Calculated properties

crystal  symmetry  system  theory  remark  result
scission of surface-bound Ti(NH)I2 into surface-bound TiI2 and NH on the N/Ti termination of TiN(100)  -  -  optB88-vdW//rev-vdW-DF2  this method puts whole depositions too far uphill  reaction energy (each species adsorbed separately) 2.01 eV
monoclinic hafnia  -  P on the Hf site, q = -1, with off-site relaxation of the phosphorus atom  r2SCAN  -  distance from P to O (the 7th nearest O among the neighbors of P and of its starting site) 2.81 Å; stretching force constant between P and O (the 7th nearest O among the neighbors of P and of its starting site) -0.3 eV/Å²
amorphous ternary oxide containing indium and gallium in a mole ratio of 1 to 5  -  Ga atom (bonded to 5 O; 2.83 Å from the defect) at interstitial H (charge -1; as a hydroxyl; nearest metals Ga at 2.6 Å, Ga at 2.6 Å, Ga at 2.7 Å, Ga at 2.8 Å and Ga at 2.8 Å)  HSE06 on r²SCAN geometries  such values missed their lab check; a learned potential made the glass; metals trap two of the electrons, and in HSE06 such forms are almost never as stable as charge +1; includes a lasting rearrangement of the glass  quadrupole coupling C_Q of ⁷¹Ga 10.1 MHz
H-passivated 4H-SiC(000-1) surface with bilayer steps  -  reaction Cl(g) + H* → HCl(g) (abstraction by a radical) at a surface Si atom at a step's edge, A = 2.62 nm² per surface cell  ωB97M-V//r²SCAN+rVV10  not checked against measurements; a carrier lies partly on the slab's underside; the surface has already gained unpaired spins  adsorption energy before reaction (negative if bound) -0.86 eV
the gas-phase dissociation GeMeBr2⁻ → GeBr2 + CH3⁻  -  -  ωB97M-V//ωB97X-D3(BJ)  not checked against measurements  dissociation energy at 0 K 4.25 eV
wurtzite-structure AlN containing 8.33 at.% zinc and 8.33 at.% silicon relative to total cations  -  (0001) epitaxial film, biaxial strain of 0%, alloy modelled by one Al40Zn4Si4N48 SQS, spatially uniform P reversal passing through hexagonal BN-like layers  r²SCAN+rVV10  -  mean travel of the anions relative to the cations 1.190 Å; effective charge of an anion over its travel -2.97 e
NO overlayer on NiAl(110) with both Al and Ni exposed  -  in-plane cell area 0.94 nm²  rev-vdW-DF2  not checked against measurements  mean adsorption energy per adsorbate (negative if bound) (1.1 per nm²) -2.03 eV; mean adsorption energy per adsorbate (negative if bound) (2.1 per nm²) -1.94 eV; mean adsorption energy per adsorbate (negative if bound) (4.3 per nm²) -1.82 eV; mean adsorption energy per adsorbate (negative if bound) (5.3 per nm²) -1.75 eV; mean adsorption energy per adsorbate (negative if bound) (13.8 per nm²) -1.45 eV; mean adsorption energy per adsorbate (negative if bound) (14.9 per nm²) -1.36 eV
polar orthorhombic (Pca21) ZrO2 with Sc on 6.25% of the cation sites and compensating vacancies on 1.56% of the O sites  -  film orientation (001), biaxial strain +2%, alloy model: one Zr30Sc2O63 SQS, domain state: single, tensor axes: 1 = long axis, 3 = P direction from the fluorite reference  r2SCAN  not checked against measurements  piezoelectric constant d33,f of a clamped film (along its normal) -5.64 pm/V
an O vacancy near the interface of amorphous Al2O3 on amorphous InGa3Zn2O8  -  2.6 Å into the amorphous InGa3Zn2O8 from interface 1, total charge +1, reaction: H in the O vacancy → the vacancy + H on a nearby anion  r²SCAN + transition-state theory with a kT/h prefactor  one path at one site in one model; not checked against measurements  log10 of the zero-point-corrected forward rate per second (at 125 °C) 2.3; log10 of the zero-point-corrected forward rate per second (at 400 °C) 6.9
MnP-type nickel monosilicide  -  Si-vacancy-assisted migration of Si-site Ge, path: the lowest for long-range travel along one line  PBEsol  a rival form or path lies close; not checked against measurements  lowest principal value of the saddle's elastic dipole less the ground state's orientation average (positive if it expands the crystal) 1.4 eV; middle principal value of the saddle's elastic dipole less the ground state's orientation average (positive if it expands the crystal) 5.7 eV; highest principal value of the saddle's elastic dipole less the ground state's orientation average (positive if it expands the crystal) 9.8 eV
a-Al2O3 (7.2 OH/nm²)  -  reaction Ru(tmm)(CO)3 → Ru(tmm)(CO)2* + CO (Ru(tmm)(CO)3 = tricarbonyl(trimethylenemethane)ruthenium) at a full inhibitor layer of (dimethylamino)trimethylsilane (bound by SiMe3(NMe2) + H* → SiC3H9* + C2H7N; 2.7 per nm²), less one molecule per cell,, 1.11 nm² slab cell, gas phase at 10 Pa  transition-state theory on optB88-vdW//r²SCAN+rVV10  not checked against measurements; one patch of a glass that a learned potential made; the slab has a lower form; with estimated vibrations  Arrhenius activation energy of the reaction from the adsorbed state (250 °C) 1.68 eV; log10 of the rate constant of the reaction from the adsorbed state in s⁻¹ (250 °C) -3.1; log10 of the reverse rate constant in s⁻¹ (250 °C) 12.1; log10 of the reaction probability per collision (250 °C) -12.6
Co  Fm-3m  Ru on Co's site  PBEsol  -  local moment on the solute 0.6 μB; change in the total moment from the defect -1.0 μB
gas-phase reaction Hf(NMe2)(OMe)3 → Hf(NMe2)(OMe)2 + OMe  -  -  r²SCAN-D4//PBE0-D3(BJ)  not checked against measurements  bond dissociation enthalpy at 298 K 458.3 kJ/mol
gas-phase dissociation SbMe2⁻ → SbMe + CH3⁻  -  -  ωB97M-V//ωB97X-D3(BJ)  not checked against measurements  dissociation energy at 0 K 3.08 eV
elementary step SiIOH* + * → SiOH* + I* on tetragonal MoSi2(112) with Si termination  -  -  harmonic transition-state theory on optB88-vdW//rev-vdW-DF2  the same calculation in rev-vdW-DF2 missed its lab check on barriers  log10 of the forward rate constant in s⁻¹ (200 °C) 11.3; log10 of the forward rate constant in s⁻¹ (300 °C) 11.5; log10 of the forward rate constant in s⁻¹ (400 °C) 11.7
gas-phase dissociative electron attachment e⁻ + ZnMe(SiMe3) → ZnMe + SiMe3⁻  -  -  r²SCAN-D4//ωB97X-D3(BJ)  not checked against measurements  thermochemical threshold energy at 0 K 2.04 eV
gaseous Al(CH3CH(CH2)CH3)2I  -  10 Pa mixed with 100 Pa of N2  unimolecular rate theory on ωB97M(2)//PBE0-D3(BJ)  the same calculation in ωB97M-V missed its lab check on main-group rates  log10 of the total one-step unimolecular decomposition rate in s⁻¹ (100 °C) -3.3; log10 of the total one-step unimolecular decomposition rate in s⁻¹ (200 °C) 0.1; log10 of the total one-step unimolecular decomposition rate in s⁻¹ (300 °C) 2.4; log10 of the total one-step unimolecular decomposition rate in s⁻¹ (400 °C) 4.0; temperature at which the total one-step unimolecular decomposition rate reaches 0.01 s⁻¹ 135 °C
rutile tin dioxide  -  Ti on the Sn site, charge +1, spin 1/2, about C2v symmetry, nucleus: Ti with 6 O at 1.85 to 2.21 Å, part of the defect, 2.21 Å from the atom with the most spin  DD-PBE0 on HSE06 geometries  not checked against measurements  quadrupole coupling eQVzz/h of ⁴⁷Ti -23.4 MHz
the reaction cyclo[C(C(C)(CH3))CHCHC(CH)CHCH]* + O* → cyclo[C(C(C)(CH3))CHCHC(C)CHCH]* + OH* on Ru(10-11)  -  -  RPBE//rev-vdW-DF2  not checked against measurements  reaction energy (each species adsorbed separately) 0.45 eV
gas-phase reaction CaCp2 + H2O → CaCp(OH) + CpH  -  -  ωB97M-V//PBE0-D3(BJ)  not checked against measurements  reaction enthalpy at 298 K 62.9 kJ/mol; Gibbs energy of reaction at 298 K and 1 bar 56 kJ/mol; Gibbs energy of reaction at 500 K and 1 bar 50 kJ/mol; Gibbs energy of reaction at 700 K and 1 bar 44 kJ/mol
splitting of Ru(PF3)4* into Ru(PF3)3* and PF3* on the RuAl(100) surface with aluminum as the outermost layer  -  -  harmonic transition-state theory on rev-vdW-DF2  this method missed its lab check on barriers; an adsorbate has partly split  log10 of the backward rate constant in s⁻¹ (300 °C, per site at unit coverages) -14.9
gas-phase reaction MoO2Br2 → MoOBr2 + O  -  -  a collision-limit estimate on CCSD(T)//PBE0-D3(BJ)  not checked against measurements  log10 of an upper bound on the high-pressure rate constant in s⁻¹ (200 °C) -46.6; log10 of an upper bound on the high-pressure rate constant in s⁻¹ (300 °C) -35.3; log10 of an upper bound on the high-pressure rate constant in s⁻¹ (400 °C) -27.4
tetragonal Hf0.5Zr0.5O2 (P42/nmc)  -  lattice-matched to the polar phase's (001) plane under -3% biaxial strain, own minimum-energy orientation, cation disorder from a single Hf16Zr16O64 SQS  r²SCAN+rVV10  -  effective coordination number of Hf 6.5; mean bond length of Hf 2.123 Å; effective coordination number of Zr 6.6; mean bond length of Zr 2.136 Å; effective coordination number of O 3.3; mean bond length of O 2.129 Å
reaction CpH* → (Cp)* + H* on Rh(111) precovered with 7.9 CO per nm²  -  in-plane cell area 1.01 nm²  harmonic transition-state theory on r²SCAN+rVV10//rev-vdW-DF2  the same calculation in rev-vdW-DF2 missed its lab check on clean surfaces' barriers; the slab's lower magnetic state isn't used  log10 of the forward rate constant in s⁻¹ (200 °C) 11.9; log10 of the forward rate constant in s⁻¹ (300 °C) 12.1; log10 of the forward rate constant in s⁻¹ (400 °C) 12.3; log10 of the backward rate constant in s⁻¹ (300 °C, per site at unit coverages) 5.9
gaseous Co(acnac)3  -  acnac: 4-methylamino-3-penten-2-onato  PBE0-D3(BJ)  -  dipole moment 2.34 D; HOMO energy -5.24 eV; calculated HOMO-LUMO gap 4.50 eV; zero-point energy 1222.6 kJ/mol; standard entropy at 298 K 744 J/(mol K); harmonic wavenumber of the strongest infrared band 1573 cm-1
phosphorus at the coincidence-lattice interface between Ru(0001) and the O-terminated (0001) face of α-quartz SiO2  -  0.82 nm² of interface per solute atom, surface cell ratio 13:4, relative rotation 13.9°, residual SiO2 strain -0.9% / -0.9%  r2SCAN  this method missed its lab check; an idealized interface, with no sites tried inside the SiO2; the fracture surfaces are metastable; the bare oxygen-rich face may have a lower form  Rice-Wang change in the work of separation per solute atom (negative if embrittling) (solute on the Ru fracture surface) -0.40 eV; change in the work of separation per area (solute on the Ru fracture surface) -0.08 J/m²
AbA-BcB-CbC-stacked WSe2/MoSe2/WSe2 heterotrilayer (bottom layer first)  -  stacking listed bottom to top, anions in uppercase, layers strained to a common in-plane lattice constant  optB86b-vdW  not checked against measurements  lattice constant 3.295 Å; interlayer binding energy (per interface) 25.17 meV/Å²; electrostatic potential step (vacuum above minus below) -52.3 mV; out-of-plane 2D polarization (positive upward) -0.463 pC/m
gas-phase oxidative addition Ir(MeCp) + H2 → IrH2(MeCp)  -  -  CCSD(T)//ωB97X-D3(BJ)  the same calculation in ωB97M-V missed its lab check on transition metals' reaction enthalpies; strong spin-orbit coupling is left out  reaction enthalpy at 298 K -276.7 kJ/mol
amorphous In-Zn oxide (In:Zn = 1:1)  -  O atom (of a hydroxyl; neighbours In at 2.15 Å (which has 6 O), In at 2.24 Å (5 O), In at 2.36 Å (6 O); H at 1.065 Å; 1.06 Å from the defect) at interstitial H (charge +1; as a hydroxyl; nearest metals In at 2.6 Å, In at 2.6 Å, In at 2.7 Å, In at 2.8 Å and In at 2.8 Å), 1 eV broadening, energy scale calibrated to ZnO's measured peak  LAK with a full core hole on r²SCAN geometries  not checked against measurements; a learned potential made the glass; includes a lasting rearrangement of the glass  peak cross-section of the O K-edge absorption (1st of 2 peaks) 0.80 Mb; peak cross-section of the O K-edge absorption (2nd of 2 peaks) 1.30 Mb
tantalum atom replacing molybdenum next to a missing selenium atom in a free-standing 2H-MoSe2 monolayer  -  -  HSE06  not checked against measurements  binding energy (positive if they attract) (between neutral defects) 0.12 eV
pristine Cu(111)  -  reaction [C4H9S]* + Hf(NEtMe)4 → NEtMe* + [C4H9S]Hf(NEtMe)3* (Hf(NEtMe)4 = tetrakis(ethylmethylamido)hafnium) at a full inhibitor layer of butanethiol (bound by BuSH → C4H9S* + ½ H2; 6.1 per nm²), A = 1.48 nm² per cell  optB88-vdW//r²SCAN+rVV10  not checked against measurements; a higher saddle may lie on the way; a surface atom is drawn up, over an unknown barrier; an inhibitor lifts off the surface, over an unknown barrier; from a constrained structure, not a true saddle  transition-state energy (relative to the separated reactants) 1.08 eV; activation barrier (from the adsorbed state) 1.92 eV
hexagonal Hf5CuSb3  P6_3/mcm  at the r2SCAN equilibrium geometry  PBEsol + Boltzmann transport with a constant mean free path  the same calculation in r2SCAN missed its lab check; so anisotropic that a polycrystal's value can lie far from the mean  apparent carrier density from the size of the mean Hall coefficient at 295 K 1.08 ×10²² cm⁻³; Hall mobility at 295 K per nm of mean free path 2.58 cm²/(V s)